{"formula": "ZrTaC₂", "case": "(010) film, t ≈ 9 Å, outermost Ta atoms replaced with Mo", "xc": "PBEsol", "electronic density of states near the Fermi level (within about 0.2 eV) [states/eV per atom]": 0.331}
{"formula": "AgTeF₆(0 0 1)", "sg": "Fm3̄m", "case": "8.6 Å thick film", "xc": "TM", "electronic density of states near the Fermi level (within about 0.2 eV) [states/eV per atom]": 0.292}
{"formula": "TiCo", "sg": "Pnma", "case": "(010) surface, 10.2 Å film", "xc": "PBEsol", "remark": "doubtful: this method may have relaxed the cell to another structure than the given one", "electronic density of states near the Fermi level (within about 0.2 eV) [states/eV per atom]": 1.022}
{"formula": "Fe3Pt2Pd", "case": "(101) film, about 10 Å thick ({301} on the underlying tetragonal axes), with Ag for the outermost Pt", "xc": "v2-sregTM", "electronic density of states near the Fermi level (within about 0.2 eV) [states/eV per atom]": 0.639, "spin polarization near E_F [%]": -49.87, "maximum atom-resolved spin moment [μ_B]": 3.088}
{"formula": "MnCo4", "sg": "I4/m", "xc": "HSE06", "electronic density of states near the Fermi level (within about 0.2 eV) [states/eV per atom]": 0.319, "spin polarization near E_F [%]": -33.46, "maximum atom-resolved spin moment [μ_B]": 3.865}
{"formula": "Ir₃Si(1 0 1)", "sg": "I4/mcm", "case": "8.7 Å thick film", "xc": "mBEEF", "electronic density of states near the Fermi level (within about 0.2 eV) [states/eV per atom]": 0.757}
{"formula": "V₅Ru₂(0 0 1)", "sg": "C2/m", "case": "13.1 Å thick film", "xc": "HISS", "electronic density of states near the Fermi level (within about 0.2 eV) [states/eV per atom]": 0.497}
{"formula": "HfTaSi(1 0 0)", "sg": "P4/nmm", "case": "9.5 Å thick film", "xc": "rev-vdW-DF2", "electronic density of states near the Fermi level (within about 0.2 eV) [states/eV per atom]": 0.824}